Simulation summary

RPBE//r2SCAN+rVV10 run on a-SiO2 with 4.1 OH/nm², etch step (*O)SiF3 + HCl(g) → *OH + SiClF3(g) (HCl breaking the last Si-O back bond; once the site has reacted with 2 HF), one Si at the site coordinated before the step to F at 1.56, 1.57 and 1.57 Å and O at 1.60 Å, 1.45 nm² simulation cell (remark: not checked against measurements; a better way to the gas may need less; one patch of a glass that a learned potential made; one site of one small amorphous model; the surface is metastable, as it has a lower form) finished: desorption energy of the gaseous product = -0.06 eV